Simulation summary

RbPbPaS4 (Imma) by r2SCAN+rVV10 -> average QTAIM atomic volume of Rb 28.6 Å^3, average QTAIM atomic volume of Pb 26.4 Å^3, average QTAIM atomic volume of Pa 19.1 Å^3, average QTAIM atomic volume of S 34.0 Å^3